DFT results

Q: What does r²SCAN+U give for monoclinic Cr2NiO7 (P21/c, No. 14)?
A: The volume per atom is 16 Å3/atom.

Q: What does r2SCAN meta-GGA give for hexagonal Nb4As3N (11-21) (P63/mmc, No. 194)?
A: The surface energy σ is 1.9 J/m^2.

Task: estimate the revTPSS result for orthorhombic Re2WZr6 (Cmcm, No. 63).
Answer: E_form 0.0 eV/atom

Task: estimate the r2SCAN meta-GGA result for the (100) surface of Hf2V2WO12 (Pbcn).
Answer: surface energy σ 0.7 J/m^2

Task: estimate the r2SCAN meta-GGA result for monoclinic Ti3LiO4 (31-1) (C2/m, No. 12).
Answer: work function Φ 2.0 eV

Q: What does HSE06 hybrid DFT give for K2Ba4Sn7Sb2O24 (P-1) (temperature: 300)?
A: The c-axis κl at room temperature obtained by solving the BTE at the HSE06 level is 5.10 W/mK.

Task: estimate the HSE06 hybrid DFT result for Mg2CdV2O8 (P21/c) (temperature: 300).
Answer: κL along the highest-κL direction (BTE, HSE06, 300 K) 2.28 W/mK, isotropic average of κl at room temperature in the absence of isotopic disorder (HSE06 Boltzmann transport calculation) 1.81 W/mK, four-phonon scattering rate normalized to the total rate for heat-carrying phonons at room temperature (BTE at the HSE06 level) 14.8 %, κ-weighted median phonon MFP (HSE06, BTE, 300 K) 14.1 nm, κL along a at room temperature (HSE06, BTE) 1.58 W/mK and phononic thermal conductivity κph parallel to the crystallographic b axis at room temperature from the BTE at the HSE06 level 1.55 W/mK

Task: estimate the r²SCAN+U result for BeWO4 (P-43m).
Answer: density ρ 6.81 g cm⁻³ and energy relative to competing phases 177 meV per atom